Formula, Symmetry, System, Method, Remark, Result
4H-SiC, P63mc, "O on C's site next to Ti on Si's site, 4H polytype, charge +1, spin 1/2, on the hexagonal site of C and the quasi-cubic site of Si, about Cs symmetry, nucleus: Si with 4 C at 1.86 to 1.91 Å, 3.24 Å from the atom with the most spin", r2SCAN on HSE06 geometries, -, net spin within the atom's Voronoi cell 0.015 electrons
monoclinic HfO2, P21/c, "Sr on Hf's site next to a vacancy of O, charge +1, spin 1/2, on the O site with 3 Hf at a mean 2.08 Å, about C1 symmetry, nucleus: Hf with 7 O at 2.06 to 2.24 Å, 3.54 Å from the atom with the most spin", hybrid DFT (HSE06), this charge is never the stable one, net spin within the atom's Voronoi cell -0.002 electrons; integrated d spin density inside the atomic PAW sphere -0.002 electrons